{"compound": "AuGa", "space_group": "Cmcm", "method": "r2SCAN", "ω_p [eV]": 6.77, "rms electron group velocity at E_F [×10⁵ m/s]": 10.5, "figure of merit ρ_0λ [×10⁻¹⁶ Ω m²]": 11.8, "lowest free-carrier plasma energy [eV]": 6.06, "ħω_p (max) [eV]": 7.84, "ρ_0λ along the best axis [×10⁻¹⁶ Ω m²]": 9.14}
{"compound": "fluorine", "space_group": "Cmce", "method": "r2SCAN+rVV10", "conduction-band effective mass [m_0]": 2.90}
{"compound": "CuAs", "space_group": "P63/mmc", "method": "r2SCAN", "n(Cu 3d) per atom summed over filled states": 9.6, "occupied Cu 3d band centre relative to E_F [eV]": -3.72, "n(As 4s) per atom summed over filled states": 1.8, "occupied As 4s band centre relative to E_F [eV]": -11.12, "n(As 4p) per atom summed over filled states": 3.7, "occupied As 4p band centre relative to E_F [eV]": -3.80}
{"compound": "Mn2Fe4Al2C", "space_group": "P4/mmm", "method": "r2SCAN", "interband imaginary permittivity ε″ at 0.5 eV": 48, "interband imaginary permittivity ε″ at 0.75 eV": 29, "interband imaginary permittivity ε″ at 1 eV": 22, "interband imaginary permittivity ε″ at 1.25 eV": 21, "interband imaginary permittivity ε″ at 1.5 eV": 27, "interband imaginary permittivity ε″ at 2 eV": 21}
{"compound": "CrMnCoGe", "space_group": "F-43m", "method": "r2SCAN", "reflectance at 450 nm [%]": 50, "reflectance at 550 nm [%]": 57, "reflectance at 633 nm [%]": 54, "reflectance at 650 nm [%]": 54}
{"compound": "TlW2MoO8", "space_group": "P-3m1", "method": "r2SCAN+U shifted to the HSE06 gap", "direct optical absorption onset E_onset at 1 μm⁻¹ [eV]": 2.98, "computed E_onset − E_g [eV]": 0.28, "direct optical absorption onset E_onset at 10 μm⁻¹ [eV]": 3.22, "linear absorption coefficient (direct transitions, 589 nm) [per μm]": 0.00, "photovoltaic efficiency limit of a 0.5 μm film from direct optical transitions [%]": 4.3}
{"compound": "C14H17FO4", "space_group": "P-1", "method": "r2SCAN+rVV10", "nearest-neighbour bond length d(H–O) [Å]": 0.98, "nearest-neighbour bond length d(C–H) [Å]": 1.08, "nearest-neighbour bond length d(C–O) [Å]": 1.24, "nearest-neighbour bond length d(C–F) [Å]": 1.36, "smallest carbon–carbon separation d_min [Å]": 1.38}
{"compound": "CaNbO3", "space_group": "R3c", "method": "r2SCAN", "μ_Nb [μB]": 0.09}
{"compound": "KSrMnCl5", "space_group": "C2/c", "method": "r2SCAN+U+rVV10", "formation energy per atom [eV per atom]": -2.18}
{"compound": "Sr3H5Br", "space_group": "Cmcm", "method": "r2SCAN", "nearest-neighbour bond length d(Sr–H) [Å]": 2.39, "nearest-neighbour bond length d(Sr–Br) [Å]": 3.23}
{"compound": "Rb3NaAg2As2", "space_group": "Pm", "method": "r2SCAN+rVV10", "average Rb Bader charge [e]": 0.72, "average Na Bader charge [e]": 0.81, "average Ag Bader charge [e]": -0.25, "average As Bader charge [e]": -1.23}
{"compound": "Ga7AlSb8", "space_group": "F-43m", "method": "r2SCAN+rVV10", "∂E_g/∂p [meV/GPa]": 118, "computed volumetric deformation potential of the energy gap [eV]": -6.66, "incompressibility K [GPa]": 56.2}